{"formula": "monoclinic HfZr2Ir6Pt3", "sg": "#12", "xc": "SevenNet-0 (machine-learned potential)", "bulk modulus B [GPa]": 258}
{"formula": "orthorhombic ScIn2AlN4", "sg": "#65", "xc": "LDA", "bulk modulus B [GPa]": 216}
{"formula": "Pt5Al", "sg": "P4/mmm", "xc": "PBEsol", "bulk modulus B [GPa]": 258}
{"formula": "orthorhombic Y2Ag2Ga", "sg": "#65", "xc": "HSE06", "bulk modulus B [GPa]": 68}